DFT results

Q: What does DFT (PBEsol) give for a (110) slab of RhIrW2 (~8 Å thick, outermost Rh replaced by Co)?
A: The average distance from each atom to its closest neighbor is 2.585 angstrom, the z_max − z_min of the atomic positions is 5.644 angstrom and the distance from a substituent to the closest unsubstituted atom of the slab is 2.523 angstrom.

Task: estimate the r2SCAN+SOC result for a Bi4Y5Se(110) slab (I4/m, no. 87) (thickness t = 20.6 Å).
Answer: mean density of states in a window of roughly ±0.2 eV centred on E_F 0.292 states/eV per atom

Q: What does DFT-LDA give for Cu-site Ir (Ir_Cu) in CuC2N3 (Cmcm, no. 63) (sublattice concentration 1/6) (remark: doubtful: the moment doesn't fit the electron count, so bands are partly filled on this k-mesh)?
A: The calculated largest energy gap near the Fermi level is 0.833 eV and the calculated gap between the highest occupied and lowest unoccupied levels is 0.000 eV.

Q: What does HSE06 hybrid DFT give for the (110) surface of Hf5CoZn4 (P4/mmm) (6.8 Å film)?
A: The work function is 4.37 eV.

Task: estimate the PET-OMat-S (machine-learned potential) result for a KHI2(100) slab (I4/mcm, no. 140) (thickness t = 11.8 Å).
Answer: specific surface energy 0.05 J m-2

Task: estimate the DFT (PBEsol) result for RhZrAs (P-62m, no. 189).
Answer: mean density of states in a window of roughly ±0.2 eV centred on E_F 0.457 states/eV per atom, VRH shear modulus G 80.23 GPa, Young's modulus (Voigt–Reuss–Hill average) 211.2 GPa, elastic stiffness constant C11 286.2 GPa, elastic stiffness constant C12 139.8 GPa and elastic stiffness constant C13 148.3 GPa

Q: What does HSE06 hybrid DFT give for a neutral As-site vacancy (V_As) (site 2 of 2) in Al3N2As (P3m1, no. 156) (48 atoms per supercell)?
A: The mean density of states in a window of roughly ±0.4 eV centred on E_F is 0.065 states/eV per atom.

Q: What does r2SCAN meta-GGA give for a RbSbTe2(11-20) slab (R3m, no. 160) (thickness t = 6.7 Å)?
A: The ionization potential (IP) is 4.17 eV.

Task: estimate the r2SCAN meta-GGA result for the (010) surface of Gd2B3C2 (Cmmm) (13.6 Å film).
Answer: mean density of states in a window of roughly ±0.2 eV centred on E_F 0.297 states/eV per atom, spin polarization ratio near the Fermi energy -13.80 % and largest atomic spin magnetic moment 7.117 μ_B

Task: estimate the r2SCAN+rVV10 result for a neutral H interstitial defect (H_i) in Pd3As (P1, no. 1) (32 atoms per supercell).
Answer: mean density of states in a window of roughly ±0.4 eV centred on E_F 0.377 states/eV per atom

Q: What does r2SCAN meta-GGA give for a neutral Cu interstitial defect (Cu_i) in HgCd2Se3 (Cm, no. 8) (30 atoms per supercell)?
A: The largest atomic shift in the host crystal is 0.265 angstrom.

Task: estimate the DFT (PBEsol) result for Ga4Au3PdBa2 (P-4m2, no. 115).
Answer: mean density of states in a window of roughly ±0.4 eV centred on E_F 0.519 states/eV per atom